CsLiZn12Al2 (Amm2)
functional: r2SCAN+rVV10
rigidity modulus: 14 GPa
Young modulus: 39 GPa

KSb(PO4)2 (R-3)
functional: DFT (r2SCAN)
weighted surface energy of the Wulff shape: 0.50 J/m²
surface area fraction of the dominant form on the equilibrium crystal shape: 58 %
flatness of the equilibrium crystal habit: 2.77
elongation of the equilibrium crystal shape: 1
particle sphericity from the Wulff construction: 0.74
ΔEf (5 nm particle): -2.103 eV/atom

NH4Cd2ClF4 (Pnma)
functional: DFT (r2SCAN)
B0: 47 GPa

AcSBr (Pbca), (121) surface
functional: r2SCAN+rVV10
specific surface energy: 0.52 J/m²

Fe2Al5 (P63/mmc), (0001) surface, slab: large
functional: RPBE
DFT-RPBE adsorption energy E_ads of H: -0.51 eV
DFT-RPBE adsorption energy E_ads of N: -0.41 eV
RPBE adsorption energy of H relative to that of N: -0.10 eV

ThVN3 (Pnma), no spin
functional: DFT (r2SCAN)
mass density: 9.34 g/cm3
energy of cohesion: 6.44 eV/atom
density of states at the Fermi level: 0.076 per eV per atom

TiGeSb (P4/nmm), (001) face, slab: large
functional: the study of adsorption in BEEF-vdW (on RPBE's structures)
standard deviation of the chlorine adsorption energy over the BEEF-vdW ensemble: 0.14 eV

InSbSe3 (P21/m)
functional: r2SCAN+rVV10
rigidity modulus: 17 GPa
Young modulus: 45 GPa

LiCuO2 (C2/m), (10-1) face
functional: DFT (r2SCAN)
ionization potential: 6.25 eV

Zr6O11 (Pmm2)
functional: the study of doping limits (r2SCAN, against HSE06's band edges)
upper limit of the Fermi level under n-type doping, measured down from the CBM: 1.22 eV

ScGa3 (I4/mmm)
functional: DFT (r2SCAN)
mass density: 6.17 g/cm3
E_hull (compound itself excluded from the hull): 29 meV/atom
energy of cohesion: 3.62 eV/atom
density of states at the Fermi level: 0.36 per eV per atom

Mg2TlSn2As5 (P1), (011) face
functional: DFT (r2SCAN)
remark: may be polar
specific surface energy: 0.66 J/m²

Bi2Nb4O13 (Cmc21)
functional: hybrid DFT (HSE06)
computed minimum vertical gap between the valence and conduction bands: 3.55 eV
computed band gap with SOC: 3.47 eV

OsIr2 (Immm), (031) face
functional: r2SCAN+rVV10
vacuum work function: 5.54 eV

KLaV2O7 (Cmcm), no spin
functional: DFT (r2SCAN)
formation energy per atom: -2.88 eV/atom

Rb2PtTeO5 (P21/m)
functional: DFT (r2SCAN)
mass density: 5.52 g/cm3
E_hull (compound itself excluded from the hull): 52 meV/atom
energy of cohesion: 3.87 eV/atom